Crystal & System & Theory & Remark & Shortest bond from adsorbate S to surface Ru [Å] & Shortest bond from adsorbate H to surface Ru [Å] & Shortest hydrogen bond (S-H···O, from the adsorbate's H to the acceptor) [Å] & Largest change in C-H bond length on adsorption [Å] & Largest change in S-H bond length on adsorption [Å] & Largest change in S-C bond length on adsorption [Å] \\
\hline
BuSH adsorbed on bare RuO2(110) & 0.85 intact molecules per nm² & r²SCAN+rVV10 & the slab's magnetism is unchecked; the slab's magnetism is probably much exaggerated; at best metastable, as a reacted form is lower in r2SCAN+rVV10 & 2.44 & 2.00 & 2.12 & 0.019 & 0.015 & 0.012 \\